Simulation summary

Compound & System & Method & Remark & Adsorption energy, negative when adsorption is favourable [eV] \\
\hline
H2O adsorbed on dried amorphous SiO2, with strained, exposed Si and 1.4 free OH per nm² & coverage 0.69 per nm², intact & HSE06-D3//r²SCAN+rVV10 & the same calculation in r2SCAN+rVV10 missed its lab check; one small patch, and a learned potential made the glass; the surface is metastable, as it has a lower form; at best metastable, as a reacted form is lower in r2SCAN+rVV10 & -1.04 \\